DFT results

Compound; Method; Remark; Thermodynamic threshold energy at 0 K [eV]
gas-phase dissociative electron attachment e⁻ + SiHEt2 → SiEt2 + H⁻; r2SCAN-D4//ωB97X-D3(BJ); not checked against measurements; 2.35
gas-phase dissociative ionization e⁻ + AlEtCl → AlCl + C2H5⁺ + 2 e⁻; PBE0-D3(BJ)//ωB97X-D3(BJ); not checked against measurements; 9.48
the gas-phase dissociative ionization e⁻ + Nb(O)Me2 → NbMe2 + O⁺ + 2 e⁻; r2SCAN-D4//ωB97X-D3(BJ); not checked against measurements; 21.53
gas-phase dissociative electron attachment e⁻ + SiMe2(NMe2) → SiMe2⁻ + NMe2; ωB97M-V//ωB97X-D3(BJ); not checked against measurements; 2.45
gas-phase dissociative electron attachment e⁻ + GeH2(OMe) → GeH2 + OCH3⁻; CCSD(T)//ωB97X-D3(BJ); not checked against measurements; 1.12
DEA reaction of an isolated Mo(CO) molecule yielding Mo⁻ and neutral CO; CCSD(T)//ωB97X-D3(BJ); not checked against measurements; -0.40
gas-phase dissociative electron attachment e⁻ + GaCl2(OPh) → GaCl2⁻ + OPh; B2GP-PLYP-D3(BJ)//ωB97X-D3(BJ); "not checked against measurements; spin-contaminated"; 0.14
electron attachment to an isolated Ge(NH2)3 molecule with dissociation into neutral Ge(NH2)2 and the NH2⁻ anion; r2SCAN-D4//ωB97X-D3(BJ); not checked against measurements; 0.96
the gas-phase dissociative electron attachment e⁻ + CdBr2 → CdBr⁻ + Br; B2GP-PLYP-D3(BJ)//ωB97X-D3(BJ); not checked against measurements; 0.97
the gas-phase ion-pair formation e⁻ + GeH2MeCl → GeH2Me⁺ + Cl⁻ + e⁻; r2SCAN-D4//ωB97X-D3(BJ); not checked against measurements; 8.06
the gas-phase ion-pair formation e⁻ + TeCl(OMe) → TeCl⁻ + OCH3⁺ (rearranged) + e⁻; PBE0-D3(BJ)//ωB97X-D3(BJ); not checked against measurements; 7.17
gas-phase electron-impact dissociative ionization e + ZrH2Cl2 → ZrHCl2⁺ + H + 2e; PBE0-D3(BJ)//ωB97X-D3(BJ); not checked against measurements; 10.48
the gas-phase dissociative ionization e⁻ + SnMe2(NH2)2 → SnMe(NH2)2⁺ + CH3 + 2 e⁻; CCSD(T)//ωB97X-D3(BJ); not checked against measurements; 9.19
SnF2Br + F⁻ channel of DEA to gaseous SnF3Br; B2GP-PLYP-D3(BJ)//ωB97X-D3(BJ); not checked against measurements; 1.15
the gas-phase ion-pair formation e⁻ + AlF2Br → AlFBr⁺ + F⁻ + e⁻; ωB97M-V//ωB97X-D3(BJ); not checked against measurements; 11.21
gas-phase electron-impact dissociative ionization e + RhBr3 → RhBr2⁺ + Br + 2e; ωB97M-V//ωB97X-D3(BJ); "not checked against measurements; a ground state's spin is unsure"; 11.25
the gas-phase dissociative electron attachment e⁻ + InMe2(NSi2H6) → InMe2⁻ + NSi2H6; PBE0-D3(BJ)//ωB97X-D3(BJ); not checked against measurements; 2.40
gas-phase dissociative electron attachment e⁻ + SiH3(NMe2) → SiH3⁻ + NMe2; B2GP-PLYP-D3(BJ)//ωB97X-D3(BJ); not checked against measurements; 2.55
gas-phase dissociative ionization e⁻ + WCp → W⁺ + Cp + 2 e⁻; PBE0-D3(BJ)//ωB97X-D3(BJ); "not checked against measurements; a ground state's spin is unsure; a structure keeps a stray imaginary mode"; 11.13
reaction In(O)H(g) + e⁻ → InO⁻(g) + H(g); ωB97M-V//ωB97X-D3(BJ); not checked against measurements; 0.27
gas-phase ion-pair formation e⁻ + ZrCp2Cl2 → ZrCp2Cl⁺ + Cl⁻ + e⁻; PBE0-D3(BJ)//ωB97X-D3(BJ); not checked against measurements; 6.88
reaction SiCl2BrI(g) + e⁻ → SiCl2I⁻(g) + Br(g); PBE0-D3(BJ)//ωB97X-D3(BJ); not checked against measurements; 0.78
the gas-phase dissociative electron attachment e⁻ + Zr(NH2)3 → Zr(NH2)2⁻ + NH2; B2GP-PLYP-D3(BJ)//ωB97X-D3(BJ); "not checked against measurements; spin-contaminated"; 4.05
gas-phase Mo(NH2)⁺ production via e⁻ + Mo(NH2)2 → Mo(NH2)⁺ + NH2 + 2e⁻; ωB97M-V//ωB97X-D3(BJ); not checked against measurements; 10.34
gas-phase dissociative electron attachment e⁻ + SnHEt3 → SnHEt2⁻ + C2H5; B2GP-PLYP-D3(BJ)//ωB97X-D3(BJ); not checked against measurements; 1.08
CrOBr2 + O⁻ channel of DEA to gaseous CrO2Br2; CCSD(T)//ωB97X-D3(BJ); "not checked against measurements; some of this molecule's thresholds have a large triples correction; spin-contaminated"; 3.14
gas-phase ion-pair formation e⁻ + SiEt(OMe)3 → SiEt(OMe)2⁺ + OCH3⁻ + e⁻; PBE0-D3(BJ)//ωB97X-D3(BJ); not checked against measurements; 9.48
gas-phase dissociative ionization e⁻ + Mo(EtCp)(CO)2 → Mo(CO)2 + EtCp⁺ + 2 e⁻; ωB97M-V//ωB97X-D3(BJ); "not checked against measurements; a ground state's spin is unsure"; 12.41
the gas-phase dissociative electron attachment e⁻ + ReO2(OH) → ReO2 + OH⁻; CCSD(T)//ωB97X-D3(BJ); "not checked against measurements; some of this molecule's thresholds have a large triples correction"; 3.44
gas-phase ion-pair formation e⁻ + BH(NEt2) → BH⁻ + NEt2⁺ (rearranged) + e⁻; r2SCAN-D4//ωB97X-D3(BJ); not checked against measurements; 9.62
gas-phase dissociative ionization e⁻ + AlH2(NMe3) → AlH2⁺ + NMe3 + 2 e⁻; CCSD(T)//ωB97X-D3(BJ); not checked against measurements; 8.35
gas-phase dissociative electron attachment e⁻ + BH2(NMe2) → BH2⁻ + NMe2; PBE0-D3(BJ)//ωB97X-D3(BJ); "not checked against measurements; a ground state's spin is unsure"; 5.11